DFT results

Task: estimate the r2SCAN+rVV10 result for a shorted capacitor of polar (Pca21) Hf0.5Zr0.5O2 (001) on W(110) and under Mo(110) (8 cation planes thick, ordered alloy, bcc W and bcc Mo strained to fit the film, abrupt single-domain model, polarization counted from cubic fluorite, polarized away from the top interface, planes counted from the interface that the polarization points away from) (remark: not checked against measurements).
Answer: LDOS at EF (cation plane 1) 0.093 per eV per cation, LDOS at EF (cation plane 2) 0.0051 per eV per cation, LDOS at EF (cation plane 3) 0.00026 per eV per cation, LDOS at EF (cation plane 4) 2e-05 per eV per cation, LDOS at EF (cation plane 5) 4.4e-05 per eV per cation and LDOS at EF (cation plane 6) 0.00056 per eV per cation